Calculated properties

Within HSE06, an oxygen divacancy in ordered Hf0.5Zr0.5O2 [Pc, No. 7] (polar orthorhombic phase, Hf and Zr in alternate (001) planes, charge -1, spin 1/2, on the O site with 2 Hf and 2 Zr at a mean 2.19 Å and the O site with 2 Hf and 2 Zr at a mean 2.19 Å, about C1 symmetry, nucleus: O with 2 Zr at 2.02 to 2.19 Å and 1 Hf at 2.09 Å, 3.6 Å from the atom with the most spin) (remark: this charge is never the stable one) is found to have a spin-up minus spin-down p occupation in the atom's PAW sphere of 0.007 electrons.
Magnesium incorporated on the aluminum sublattice in sapphire (aluminium oxide) (charge 0, spin 1/2, about C1 symmetry, nucleus: O with 3 Al at 1.84 to 1.91 Å and 1 Mg at 2.10 Å, 2.68 Å from the atom with the most spin) was studied in HSE06, where its spin-up minus spin-down p occupation in the atom's PAW sphere equals 0.022 electrons.